{"formula": "orthorhombic CaGa₂Sc", "sg": "Pmmn", "xc": "PBE", "net spin moment [μ_B/atom]": 0.00}
{"formula": "orthorhombic Cs₂O₂Zn", "sg": "Ibam", "xc": "PBEsol", "formation enthalpy [eV per atom]": -1.29}
{"formula": "RbHo3Al10C10", "sg": "P-3m1", "xc": "r2SCAN", "remark": "4f levels left out", "calculated direct gap Eg^dir [eV]": 1.19}
{"formula": "(111)-oriented cubic yttrium hexaboride surface", "sg": "Pm3̄m", "xc": "PBE", "surface energy [J m⁻²]": 1.35}
{"formula": "trigonal Cu₃Te₄Zn", "sg": "P3̄m1", "xc": "PBE", "calculated band-gap energy [eV]": 0.00}
{"formula": "Sc3InO", "sg": "Pm-3m", "xc": "r2SCAN", "net spin moment [μ_B/atom]": 0.00}
{"formula": "cubic Ir₂Se₄Zn", "sg": "Fd3̄m", "case": "interstitial hydrogen (Hᵢ)", "xc": "r²SCAN, against HSE06's band edges", "depth of the donor charge transition level from the CBM [eV]": 0.85, "Hi acceptor level above the VBM [eV]": 0.79, "energy separation between the deepest defect level and the nearest band edge [eV]": 0.79}
{"formula": "tetragonal AlGe₂LaNi", "sg": "I4mm", "xc": "r2SCAN", "net spin moment [μ_B/atom]": 0.00}
{"formula": "cubic Ag₃TaTe₄", "sg": "P4̄3m", "xc": "HSE06", "calculated direct gap Eg^dir [eV]": 2.28}
{"formula": "tetragonal AlCuSe₄Si", "sg": "I4̄", "xc": "DD-r²SCANH with spin-orbit coupling", "calculated band-gap energy [eV]": 2.59}
{"formula": "Pd(111) (ε = −0.3%, T = 180 °C)", "xc": "RPBE", "εd [eV]": -1.74, "energy of the most favorable exchange with the second layer [eV]": 0.00}
{"formula": "4H-SiC, doped with 10^20.6 cm⁻³ Ga, grown at 1525 °C with anion share 0.8", "xc": "VASP (PBEsol with hybrid band edges)", "remark": "in holes, at the solubility limit", "log₁₀(doping limit/cm⁻³)": 15.04}